Calculated properties

When a B atom (in B2H5; bonded to 3 H and B, and to N of the surface; one of 2 alike) of the adsorbed product of the step N-H* + B2H6 → N-B2H5* + H2 on β-Si3N4(0001) with 6.0 NH2 and 6.0 NH per nm² (coverage 0.67 per nm²) is calculated with r2SCAN ΔSCF on r2SCAN+rVV10 geometries (remark: its lab check passed, but had no case like this; the product may have lower forms), the binding energy E_b of the boron 1s level with respect to the vacuum level of the surface without adsorbates (calibrated to one measured line) is 193.67 eV.
When a B atom (bonded to 3 Cl, and to O of the surface) of intact adsorbed BCl3 on dried a-SiO2 with strained, exposed Si atoms and 1.4 free OH groups per nm² (areal coverage of 0.69 per square nanometer) is calculated with r2SCAN ΔSCF on r2SCAN+rVV10 geometries (remark: its lab check passed, but had no case like this; one small patch, and a learned potential made the glass; the surface is metastable, as it has a lower form; at best metastable, as a reacted form is lower), the binding energy E_b of the boron 1s level with respect to the vacuum level of the surface without adsorbates (calibrated to one measured line) is 198.90 eV.
We ran r2SCAN ΔSCF on r2SCAN+rVV10 geometries on a B atom (bonded to 3 C, and to O of the surface) of intact adsorbed BMe3 on non-crystalline Al2O3 carrying 7.2 OH per nm² of surface (areal coverage of 0.90 per square nanometer) (remark: its lab check passed, but had no case like this; one small patch, and a learned potential made the glass; the surface is metastable, as it has a lower form) and found that its binding energy E_b of the boron 1s level with respect to the vacuum level of the surface without adsorbates (calibrated to one measured line) is 193.83 eV.
We ran r2SCAN ΔSCF on r2SCAN+rVV10 geometries on a B atom (in BCl2; bonded to 2 Cl, and to O of the surface) of reacted BCl3 (split into BCl2 (on O and Ru) and Cl (on Ru)) on O(2×2)/Ru(0001) surface with hcp-site O at 1/4 ML coverage (areal coverage of 0.99 per square nanometer) (remark: its lab check passed, but had no case like this; other products may be lower) and found that its binding energy E_b of the boron 1s level with respect to the Fermi energy after calibration to one experimental line is 191.42 eV.
We ran PBEsol ΔSCF on r2SCAN+rVV10 geometries on a B atom (in B2H6; bonded to 4 H, and to Ti of the surface) of reacted B2H6 (rearranged) on bare, unpassivated (001) surface of the C54 polymorph of TiSi2 (areal coverage of 0.64 per square nanometer) (remark: its lab check passed, but had no case like this; the thin slab distorts; the surface is metastable, as it has a lower form; other products may be lower) and found that its binding energy E_b of the boron 1s level with respect to the Fermi energy after calibration to one experimental line is 189.23 eV.
We ran PBEsol ΔSCF on r2SCAN+rVV10 geometries on a B atom (bonded to 3 F, and to O of the surface) of intact adsorbed BF3 on InGaZnO4 (amorphous, bare surface) (areal coverage of 0.86 per square nanometer) (remark: its lab check passed, but had no case like this; one small patch, and a learned potential made the glass) and found that its binding energy E_b of the boron 1s level with respect to the vacuum level of the surface without adsorbates (calibrated to one measured line) is 199.67 eV.
We ran PBEsol ΔSCF on r2SCAN+rVV10 geometries on a B atom (in BCl2; bonded to 2 Cl, and to 2 Ir of the surface) of the adsorbed product of the step BCl3 → BCl2* + Cl* on bare Ir(111) (coverage 0.98 per nm²) (remark: its lab check passed, but had no case like this; the product may have lower forms) and found that its binding energy E_b of the boron 1s level with respect to the Fermi energy after calibration to one experimental line is 190.21 eV.
When a B atom (in B2H6; bonded to 3 H, and to O of the surface) of reacted B2H6 (rearranged) on clean monoclinic ZrO2(-111) surface (areal coverage of 0.75 per square nanometer) is calculated with HSE06 ΔSCF on r2SCAN+rVV10 geometries (remark: its lab check passed, but had no case like this; other products may be lower), the binding energy E_b of the boron 1s level with respect to the vacuum level of the surface without adsorbates (calibrated to one measured line) is 195.39 eV.
When a B atom (bonded to 4 H and B, and to Ru of the surface) of intact adsorbed B2H6 on clean RuAl(110) surface (areal coverage of 1.00 per square nanometer) is calculated with r2SCAN ΔSCF on r2SCAN+rVV10 geometries (remark: its lab check passed, but had no case like this; at best metastable, as a reacted form is lower), the binding energy E_b of the boron 1s level with respect to the Fermi energy after calibration to one experimental line is 189.87 eV.
When a B atom (bonded to 3 F, and to O of the surface) of intact adsorbed BF3 on 4H-SiC(0001), with one OH on each top Si atom (coverage 1.02 per nm²) is calculated with r2SCAN ΔSCF on r2SCAN+rVV10 geometries (remark: its lab check passed, but had no case like this; an idealized termination), the binding energy E_b of the boron 1s level with respect to the vacuum level of the surface without adsorbates (calibrated to one measured line) is 199.40 eV.
We ran PBEsol ΔSCF on r2SCAN+rVV10 geometries on a B atom (bonded to 3 Cl, and to Ni of the surface) of intact adsorbed BCl3 on clean NiAl(110) surface (areal coverage of 1.08 per square nanometer) (remark: its lab check passed, but had no case like this) and found that its binding energy E_b of the boron 1s level with respect to the Fermi energy after calibration to one experimental line is 191.48 eV.
We ran PBEsol ΔSCF on r2SCAN+rVV10 geometries on a B atom (bonded to H and 2 N; one of 3 alike) of gaseous borazine (isolated molecule) and found that its B 1s photoelectron peak position on a vacuum-referenced binding-energy scale calibrated with one experimental line is 196.29 eV and its ΔBE(B 1s) vs. gas-phase BCl3 (reference B bonded to 3 Cl) is -3.69 eV.
When a B atom (in BCl2; bonded to 2 Cl, and to Co of the surface) of reacted BCl3 (split into BCl2 (on Co and Si) and Cl (on Co and Si)) on clean CoSi2(111) with the surface stacking sequence Si/Co/Si (areal coverage of 0.91 per square nanometer) is calculated with r2SCAN ΔSCF on r2SCAN+rVV10 geometries (remark: its lab check passed, but had no case like this; other products may be lower), the binding energy E_b of the boron 1s level with respect to the Fermi energy after calibration to one experimental line is 190.56 eV.
We ran RPBE ΔSCF on r2SCAN+rVV10 geometries on a B atom (bonded to 3 H, and to 3 Cu of the surface) of intact adsorbed BH3 on pristine copper (111) substrate (areal coverage of 1.14 per square nanometer) (remark: its lab check passed, but had no case like this) and found that its binding energy E_b of the boron 1s level with respect to the Fermi energy after calibration to one experimental line is 188.21 eV.
When an added B atom (bonded to 2 Si at 1.94 to 1.97 Å and 1 Ge at 2.07 Å; 1.1 Å into the Si0.5Ge0.5 from the interface) at a Si dangling bond (backed by two Si and one Ge, a centre of the Pb family) with B in place of the Si (charge -1; spin moment 1 μB; 1.1 Å into the Si0.5Ge0.5 from the interface) in a stack of SiO2 on Si0.5Ge0.5(001) strained to Si is calculated with HSE06 ΔSCF (remark: atoms' shifts narrowly missed their lab check; one small model of the interface; the alloy is an ordered stand-in; the mean of any spin-split line), the B 1s XPS binding energy from the valence-band edge of Si0.5Ge0.5, calibrated with one measured peak is 186.92 eV.
When a B atom (bonded to 3 Cl, and to Al of the surface) of intact adsorbed BCl3 on pristine aluminum (111) substrate (areal coverage of 0.91 per square nanometer) is calculated with PBEsol ΔSCF on r2SCAN+rVV10 geometries (remark: its lab check passed, but had no case like this), the binding energy E_b of the boron 1s level with respect to the Fermi energy after calibration to one experimental line is 191.35 eV.
We ran PBEsol ΔSCF on r2SCAN+rVV10 geometries on a B atom (bonded to 3 F, and to N of the surface) of intact adsorbed BF3 on clean TiN(100) surface (areal coverage of 0.86 per square nanometer) (remark: its lab check passed, but had no case like this) and found that its binding energy E_b of the boron 1s level with respect to the Fermi energy after calibration to one experimental line is 194.19 eV.
We ran HSE06 ΔSCF on r2SCAN+rVV10 geometries on a B atom (bonded to 3 C) of gaseous trimethylborane (BMe3) (isolated molecule) and found that its B 1s photoelectron peak position on a vacuum-referenced binding-energy scale calibrated with one experimental line is 195.84 eV and its ΔBE(B 1s) vs. gas-phase BCl3 (reference B bonded to 3 Cl) is -4.14 eV.
When a B atom (bonded to 3 H, and to O of the surface) of intact adsorbed BH3 on (2×1)-reconstructed Si(100) surface with one Si–OH and one Si–H per dimer, all Si–OH on the same side of the row (areal coverage of 0.85 per square nanometer) is calculated with HSE06 ΔSCF on r2SCAN+rVV10 geometries (remark: its lab check passed, but had no case like this), the binding energy E_b of the boron 1s level with respect to the vacuum level of the surface without adsorbates (calibrated to one measured line) is 193.32 eV.
We ran RPBE ΔSCF on r2SCAN+rVV10 geometries on a B atom (in B2H5; bonded to 4 H and B) of reacted B2H6 (split into B2H5 (on Ni and Si) and H (on Si)) on bare NiSi (010) substrate (Pnma axes, b < a, c) (areal coverage of 0.89 per square nanometer) (remark: its lab check passed, but had no case like this; the thin slab distorts; the surface is metastable, as it has a lower form; other products may be lower) and found that its binding energy E_b of the boron 1s level with respect to the Fermi energy after calibration to one experimental line is 189.55 eV.
We ran PBEsol ΔSCF on r2SCAN+rVV10 geometries on a B atom (bonded to 3 Cl, and to O of the surface) of intact adsorbed BCl3 on amorphous HfO2 with 6.7 OH per nm² (coverage 0.84 per nm²) (remark: its lab check passed, but had no case like this; one small patch, and a learned potential made the glass; a bond of the surface opens) and found that its binding energy E_b of the boron 1s level with respect to the vacuum level of the surface without adsorbates (calibrated to one measured line) is 197.39 eV.
When a B atom (in B2H6; bonded to 3 H, and to Ge of the surface) of reacted B2H6 (rearranged) on bare Ge(100), with buckled dimers (p(2×2)) (coverage 0.78 per nm²) is calculated with PBEsol ΔSCF on r2SCAN+rVV10 geometries (remark: its lab check passed, but had no case like this; other products may be lower), the binding energy E_b of the boron 1s level with respect to the vacuum level of the surface without adsorbates (calibrated to one measured line) is 193.36 eV.
When a B atom (in BCl2; bonded to 2 Cl, and to 2 Rh of the surface) of reacted BCl3 (split into BCl2 (on Rh) and Cl (on Rh)) on pristine rhodium (111) substrate (areal coverage of 1.01 per square nanometer) is calculated with r2SCAN ΔSCF on r2SCAN+rVV10 geometries (remark: its lab check passed, but had no case like this; other products may be lower), the binding energy E_b of the boron 1s level with respect to the Fermi energy after calibration to one experimental line is 189.87 eV.
We ran RPBE ΔSCF on r2SCAN+rVV10 geometries on a B atom (in BCl2; bonded to 2 Cl, and to 3 Mo of the surface) of the adsorbed product of the step BCl3 → BCl2* + Cl* on pristine molybdenum (110) substrate (areal coverage of 0.89 per square nanometer) (remark: its lab check passed, but had no case like this; the product may have lower forms) and found that its binding energy E_b of the boron 1s level with respect to the Fermi energy after calibration to one experimental line is 190.04 eV.